At the BEEF-vdW level, CrNi5 (Amm2) shows an electronic DOS in a window of about ±0.4 eV centered on the Fermi energy of 1.573 states/eV per atom, a spin polarization P close to the Fermi level of -9.68 % and a maximum site-projected spin moment of 0.422 Bohr magnetons.
According to PBEsol, the Hg_In defect (next to 4 Hf, 4 In and 4 Mg) in MgHf2In3 (P4/mmm) (Hg doping level: 8.33%) has an electronic DOS in a window of about ±0.4 eV centered on the Fermi energy of 0.515 states/eV per atom.
According to PBEsol, the H_i (q = 0) defect in Ba6GaSb2 (P31m) (27 atoms per supercell) has an electronic DOS in a window of about ±0.4 eV centered on the Fermi energy of 0.801 states/eV per atom.
At the rMS-RPBEl level, TiPd2Sb (P4/mmm) shows an electronic DOS in a window of about ±0.4 eV centered on the Fermi energy of 0.654 states/eV per atom.
At the GFN1-xTB (tight binding) level, Si7C3 (I-4m2) shows an electronic DOS in a window of about ±0.4 eV centered on the Fermi energy of 0.080 states/eV per atom.
According to PBEsol, Li3CdTi4Al4Ga4 (Fmm2) has an electronic DOS in a window of about ±0.4 eV centered on the Fermi energy of 0.408 states/eV per atom and an energy relative to the composition-weighted average of CdTiAlGa and LiTiAlGa in their Pmm2 forms of 7.348 meV per atom.
At the rVV10 level, the V_Mo (q = 0) defect in TiMo2TaS8 (P-6m2) (36 atoms per supercell) shows an electronic DOS in a window of about ±0.4 eV centered on the Fermi energy of 0.386 states/eV per atom.
At the PBEsol level, the C_i (q = 0) defect in LaAl2C2 (P-3m1) (30 atoms per supercell) shows an electronic DOS in a window of about ±0.4 eV centered on the Fermi energy of 0.205 states/eV per atom.
At the PBEsol level, the V_Sn (q = 0) defect in Ni3InSnSe2 (R-3m) (28 atoms per supercell) shows an electronic DOS in a window of about ±0.4 eV centered on the Fermi energy of 0.534 states/eV per atom.
According to HSEsol, W substituting for V in VAgGa (P4/nmm) (1 in 8) has an electronic DOS in a window of about ±0.4 eV centered on the Fermi energy of 0.313 states/eV per atom.
At the HSE06 level, Li substituting for Mg (site 2 of 3) in Ba2Mg4InGa3 (P-4m2) (1 in 16) shows an electronic DOS in a window of about ±0.4 eV centered on the Fermi energy of 0.538 states/eV per atom.
According to r2SCAN+rVV10, Co19PdB8P4 (C2/m) has an electronic DOS in a window of about ±0.4 eV centered on the Fermi energy of 0.550 states/eV per atom, a spin polarization P close to the Fermi level of -37.54 % and a maximum site-projected spin moment of 1.345 Bohr magnetons.
According to r2SCAN+SOC, the Sb_Mo defect (11-fold site) in Mo3Al8 (C2/m) (on 1 of 9 sublattice sites) has an electronic DOS in a window of about ±0.4 eV centered on the Fermi energy of 0.276 states/eV per atom.
At the HLE17 level, a neutral H interstitial in MnPd14Ga (P4/mmm) (32-atom cell) shows an electronic DOS in a window of about ±0.4 eV centered on the Fermi energy of 0.911 states/eV per atom, a spin polarization P close to the Fermi level of -11.10 %, a net spin magnetic moment per cell of 11.91 Bohr magnetons and a maximum site-projected spin moment of 4.375 Bohr magnetons.
At the OFR2 level, Y3IrCuNiAl3 (P-6) shows an electronic DOS in a window of about ±0.4 eV centered on the Fermi energy of 0.769 states/eV per atom and an energy relative to the composition-weighted average of Y3IrNi2Al3 and Y3IrCu2Al3 in their P-62m forms of -2.931 meV per atom.
According to BEEF-vdW, Hf3C2Si (P63/mmc) has an electronic DOS in a window of about ±0.4 eV centered on the Fermi energy of 0.270 states/eV per atom.
According to optPBE-vdW, Hf4ZrTiN6 (P3) has an electronic DOS in a window of about ±0.4 eV centered on the Fermi energy of 0.285 states/eV per atom.
At the TM level, the V_Al (q = 0) defect (next to 3 Ag and 9 Al) in Ag3Al5 (P2/m) (32 atoms per supercell) shows an electronic DOS in a window of about ±0.4 eV centered on the Fermi energy of 0.334 states/eV per atom.
According to r2SCAN, the H_O defect (4-fold site) in orthorhombic lanthanum titanium trioxide (Pnma) (on 1 of 24 sublattice sites) has an electronic DOS in a window of about ±0.4 eV centered on the Fermi energy of 0.461 states/eV per atom.
According to TM, the Li_Ag defect (site 1 of 2) in Ag2GaSnSe4 (I-4) (on 1 of 10 sublattice sites) has an electronic DOS in a window of about ±0.4 eV centered on the Fermi energy of 0.279 states/eV per atom.
According to PBEsol, the Cu_Co defect in Co2ZnGe (P4/mmm) (on 1 of 16 sublattice sites) (remark: doubtful: the cells may be in different spin or electronic states, so their differences needn't come from the stated change) has an electronic DOS in a window of about ±0.4 eV centered on the Fermi energy of 0.614 states/eV per atom.
According to r2SCAN, Ba3Co4Ge4 (I-43m) (remark: doubtful: a missing or small moment may come from starting with too little spin, or none) has an electronic DOS in a window of about ±0.4 eV centered on the Fermi energy of 0.745 states/eV per atom.
At the HSE06 level, a neutral H interstitial in Ca6InO8 (Fm-3m) (30-atom cell) shows an electronic DOS in a window of about ±0.4 eV centered on the Fermi energy of 0.278 states/eV per atom.
At the PBEsol level, V substituting for Mo in Mo2CrMn3 (R-3m) (1 in 8) shows an electronic DOS in a window of about ±0.4 eV centered on the Fermi energy of 1.358 states/eV per atom, a spin polarization P close to the Fermi level of -0.34 %, a net spin magnetic moment per cell of 1.03 Bohr magnetons and a maximum site-projected spin moment of 0.079 Bohr magnetons.
According to PBEsol, IrPt3Ge4 (Pm) has an electronic DOS in a window of about ±0.4 eV centered on the Fermi energy of 0.264 states/eV per atom.
According to rMS-RPBEl, the Cl_P defect in Ti5SbP2 (I4/mcm) (Cl doping level: 12.5%) has an electronic DOS in a window of about ±0.4 eV centered on the Fermi energy of 0.586 states/eV per atom.
According to PBEsol, Si substituting for Ga in LaRhPdGa2 (I-4m2) (1 in 10) has an electronic DOS in a window of about ±0.4 eV centered on the Fermi energy of 0.612 states/eV per atom.
According to HSEsol, the S_Mo (q = 0) defect (next to 4 S and 2 Se) in Nb2Mo3S7Se3 (Cm) (45 atoms per supercell) has an electronic DOS in a window of about ±0.4 eV centered on the Fermi energy of 0.253 states/eV per atom.
At the PBEsol+SOC level, the Hf_Ni defect in perovskite LaNiO3 (R-3c) (Hf doping level: 25%) shows an electronic DOS in a window of about ±0.4 eV centered on the Fermi energy of 0.241 states/eV per atom, a net spin magnetic moment per cell of 3.754 Bohr magnetons, a maximum site-projected spin moment of 1.186 Bohr magnetons and a maximum absolute local orbital moment of 0.109 Bohr magnetons.
At the r2SCAN level, the Zr_Sr defect in SrNiSn3 (I4mm) (on 1 of 5 sublattice sites) shows an electronic DOS in a window of about ±0.4 eV centered on the Fermi energy of 0.383 states/eV per atom.
According to BLYP, the Ni_Fe defect (9-fold site) in HfFe5B2 (Immm) (on 1 of 15 sublattice sites) has an electronic DOS in a window of about ±0.4 eV centered on the Fermi energy of 0.667 states/eV per atom, a spin polarization P close to the Fermi level of -23.86 %, a net spin magnetic moment per cell of 26.16 Bohr magnetons and a maximum site-projected spin moment of 2.031 Bohr magnetons.
At the r2SCAN level, the F_O defect (next to 5 Ba and 1 La) in Ba4LaO5 (I4) (on 1 of 15 sublattice sites) shows an electronic DOS in a window of about ±0.4 eV centered on the Fermi energy of 0.246 states/eV per atom.